Calculated properties

tetragonal AgIn₂SbTe₂ (I4̄m2) / r²SCAN+rVV10 / bulk modulus K: 45 GPa
NaMn2Te3 (P-3m1) / r²SCAN / bulk modulus K: 40 GPa
monoclinic Na₆Cu₃Ti₂SnO₁₂ (C2/m) / r²SCAN+U / bulk modulus K: 110 GPa
tetragonal Be₂SiS₄ (I4̄) / r²SCAN / bulk modulus K: 71 GPa
monoclinic Ti₃V₂O₁₁ (C2/c) / r²SCAN+U / bulk modulus K: 180 GPa
tetragonal MgIn₂O₄ (P4₁22) / r²SCAN / bulk modulus K: 155 GPa
tetragonal Y₂Ge₂O₇ (P4₃2₁2) / r²SCAN+rVV10 / bulk modulus K: 151 GPa
monoclinic FeSbSe (P2₁/c) / r²SCAN+rVV10 / bulk modulus K: 123 GPa
Rb3Au3Zn4 (P-3m1) / LDA / bulk modulus K: 34 GPa
cubic Mn₅Ni₂Bi₄ (F4̄3m) / r²SCAN / bulk modulus K: 65 GPa
hexagonal Lu₂ScGa₃O₉ (P6₃cm) / r²SCAN / bulk modulus K: 190 GPa
cubic Sc₃SnN (Pm3̄m) / PBEsol / bulk modulus K: 118 GPa
ZrMoO2F6 (Amm2) / r²SCAN+U+rVV10 / bulk modulus K: 46 GPa
hexagonal Zr₂TiO₃ (P6̄) / r²SCAN / bulk modulus K: 210 GPa
hexagonal YMg₇Zr₂ (P6̄m2) / r²SCAN / bulk modulus K: 47 GPa
rhombohedral InSbTe₃ (R3m) / r²SCAN+rVV10 / bulk modulus K: 30 GPa
triclinic MnAlNbO₅ (P1̄) / r²SCAN+U / bulk modulus K: 125 GPa
tetragonal MgAl₂SiAs₄ (I4̄) / r²SCAN / bulk modulus K: 71 GPa
tetragonal Ti₈O₅N₃F₈ (P4/mmm) / PBEsol / bulk modulus K: 211 GPa
cubic LuAuSi (F4̄3m) / r²SCAN / bulk modulus K: 108 GPa
tetragonal ZrTe (P4/nmm) / r²SCAN+D4 / bulk modulus K: 49 GPa
monoclinic Ni₂Al₂O₇ (C2/m) / r²SCAN / bulk modulus K: 94 GPa
orthorhombic YScSe₃ (Pnma) / PBEsol / bulk modulus K: 67 GPa
orthorhombic FeRu₅B₁₂ (Pmm2) / r²SCAN / bulk modulus K: 274 GPa